Calculated properties

We ran TASK on V_Si near the fully strained Si0.5Ge0.5/Si(001) heterointerface (3.4 Å on the Si side of interface 1, site bonded to 4 Si atoms) (remark: one site in one model; one charge is only metastable; the same calculation in HSE06 missed its lab check) and found that its E(+2/+1) − E_V, with E_V of Si0.5Ge0.5 is -0.49 eV and its E(+1/0) − E_V, with E_V of Si0.5Ge0.5 is -0.38 eV.
When threefold-coordinated Si with back bonds to one Ge, one O and one Si near the interface of HfO2/SiO2 on Si-strained Si0.5Ge0.5(001) (depth 0.6 Å in Si0.5Ge0.5 from interface 1, upper Si0.5Ge0.5(001)/SiO2 interface) is calculated with HISS (remark: one site in one model; the same calculation in HSE06 failed its lab check on Si and SiC), the E(+1/0) − E_V, with E_V of Si0.5Ge0.5 is 0.05 eV.
When interstitial H at the interface between SiO2 and Si0.5Ge0.5(001) strained to the Si lattice (depth 8.4 Å in Si0.5Ge0.5 from interface 1, 1 Ge + 1 Si neighbours for q = +1, 1 Si for q = -1) is calculated with HISS (remark: one site in one model; a metastable level in HSE06; the same calculation in HSE06 missed its lab check), the E(+1/0) − E_V, with E_V of Si0.5Ge0.5 is 0.74 eV and the E(0/-1) − E_V, with E_V of Si0.5Ge0.5 is 0.20 eV.